Computed values

| Compound | System | Theory | Remark | Result |
|---|---|---|---|---|
| a free-standing (111) film of 5 cation layers cut from polar orthorhombic (Pca21) Hf0.5Zr0.5O2 | polar axis c, Hf and Zr in alternate planes, with 1 × (O replaced by 2 F) on each face per 45 Å² cell | r2SCAN+rVV10 | not checked against measurements | out-of-plane distance between metal-ion layers 1 and 2, numbered from the positively poled face 2.916 angstrom; out-of-plane distance between metal-ion layers 2 and 3, numbered from the positively poled face 2.977 angstrom; out-of-plane distance between metal-ion layers 3 and 4, numbered from the positively poled face 2.978 angstrom; out-of-plane distance between metal-ion layers 4 and 5, numbered from the positively poled face 2.985 angstrom |
| Pca2_1 ZrO<sub>2</sub> (111) slab in vacuum (2 cation layers) | polar axis ∥ c, adsorbate-free | r2SCAN+rVV10 | not checked against measurements | out-of-plane distance between metal-ion layers 1 and 2, numbered from the positively poled face 2.936 angstrom |
| a free-standing (111) film of 5 cation layers cut from cubic P-43m HfO2 | with 2 H2O taken up on each face per 44 Å² cell | r2SCAN+rVV10 | not checked against measurements; the film left that phase as it relaxed, and what it became depends on the search; sensitive to the arrangement of H | interlayer spacing between cation layers 1 and 2 (numbered from the surface with the higher vacuum level) 2.990 angstrom; interlayer spacing between cation layers 2 and 3 (numbered from the surface with the higher vacuum level) 2.989 angstrom; interlayer spacing between cation layers 3 and 4 (numbered from the surface with the higher vacuum level) 2.996 angstrom; interlayer spacing between cation layers 4 and 5 (numbered from the surface with the higher vacuum level) 3.037 angstrom |
| unsupported monoclinic θ-Al<sub>2</sub>O<sub>3</sub>(100) film (C2/m, 6 cation layers) | indexed with a = 11.8 Å, b = 2.9 Å, c = 5.6 Å, (2×1) slab, each surface with 2 adsorbed H<sub>2</sub>O per 33 Å² | r2SCAN+rVV10 | not checked against measurements | cation-plane spacing d(1–2), numbered from the outermost plane, mean of top and bottom 2.848 angstrom; cation-plane spacing d(2–3), numbered from the outermost plane, mean of top and bottom 2.873 angstrom; cation-plane spacing d(3–4), numbered from the outermost plane, mean of top and bottom 2.842 angstrom |
| isolated slab of 10 cation layers cleaved from bulk rutile TiO<sub>2</sub> (P42/mnm) along the (001) plane | clean slab with optimized in-plane lattice vectors, areas as cleaved | r2SCAN+rVV10 | not checked against measurements | cation-plane spacing d(1–2), numbered from the outermost plane, mean of top and bottom 0.817 angstrom; cation-plane spacing d(2–3), numbered from the outermost plane, mean of top and bottom 2.062 angstrom; cation-plane spacing d(3–4), numbered from the outermost plane, mean of top and bottom 1.059 angstrom; cation-plane spacing d(4–5), numbered from the outermost plane, mean of top and bottom 1.884 angstrom; cation-plane spacing d(5–6), numbered from the outermost plane, mean of top and bottom 1.121 angstrom |